gas-phase ion-pair process e⁻ + Rh(PF3)3 → Rh(PF3)2⁺ + PF3⁻ + e⁻ by PBE0-D3(BJ)//ωB97X-D3(BJ) (remark: not checked against measurements) => thermodynamic threshold energy at 0 K 9.13 eV
amorphous InGaZnO4 (cooled at 270 K/ps), O atom (bonded to 1 In, 1 Ga and 2 Zn; 2.95 Å from the defect) at interstitial H (charge -1; as a hydroxyl; nearest metals Zn at 2.4 Å, Zn at 2.4 Å, In at 2.5 Å, Ga at 2.6 Å and In at 2.6 Å) by DFT (r2SCAN) (remark: such values missed their lab check; a learned potential made the glass; metals trap two of the electrons, and in HSE06 such forms are almost never as stable as charge +1) => ¹⁷O NMR quadrupolar coupling parameter C_Q -2.38 MHz, EFG asymmetry parameter η 0.89
amorphous Si3N4 with 4.3 NH2 and 4.3 NH per nm², MoO2Br2 adsorbed on a full inhibitor layer of acetic acid (bound by AcOH + NH2* → C2H3O2* + NH3; 4.3 per nm²), less one molecule per cell,, 1.16 nm² cell by HSE06-D3(BJ)//r2SCAN+rVV10 (remark: not checked against measurements; one patch of a glass that a learned potential made; the slab has a lower form) => adsorption energy for molecular (undissociated) adsorption, negative if favourable -1.49 eV
gaseous SiF3(dmp), name: (3-dimethylaminopropyl)trifluorosilane by ωB97X-D3(BJ) => θ_C-Si-N 83 degrees, narrowest F–Si–F angle 96 degrees, largest fluorine–silicon–fluorine bond angle 114 degrees, min ∠F-Si-N 82 degrees, largest ∠F–Si–N 178 degrees
TaCp(CO)4 adsorbed on Si-terminated TaSi2(10-12) by detailed balance with unit sticking on r2SCAN+rVV10//rev-vdW-DF2 (remark: the same calculation in rev-vdW-DF2 missed its lab check on binding energies; the surface itself rearranges) => log10 of the desorption rate constant in s⁻¹ at 200 °C 5.4, log10 of the desorption rate constant in s⁻¹ at 300 °C 7.9, log10 of the desorption rate constant in s⁻¹ at 400 °C 9.6
amorphous multicomponent oxide with In, Ga and Zn cations in a mole ratio of 1:1:2, O atom (bonded to 1 In, 2 Ga and 1 Zn at 1.87 to 2.22 Å), defect-free, melt-quenched sample 3 by DFT (r2SCAN) (remark: such values missed their lab check; a learned potential made the glass; the sign means little, as η is near 1) => ¹⁷O NMR quadrupolar coupling parameter C_Q -2.24 MHz, EFG asymmetry parameter η 0.93
Ga2O3 in the amorphous phase, O atom (bonded to 3 Ga at 1.83 to 2.00 Å), defect-free, melt-quenched sample 4 by LAK on r2SCAN geometries (remark: such values missed their lab check; a learned potential made the glass) => ¹⁷O NMR quadrupolar coupling parameter C_Q 5.84 MHz
NTa [P-6m2], freestanding 1.88 nm (0001) film, thickness 13 atomic layers, two Ta-terminated surfaces, T = 300 K, I ∥ [1-100] by RPBE on rescaled r2SCAN geometries (remark: not checked against measurements; functionals differ widely on its moments) => ballistic conductance divided by width (Gb/W) 8.87 G₀/nm, area-specific ballistic conductance G_bal/A 0.363 ×10¹⁵ S/m², area-normalized ballistic conductance relative to bulk 8.79, conductivity ratio σ/σ_bulk assuming equal, constant relaxation times 7.66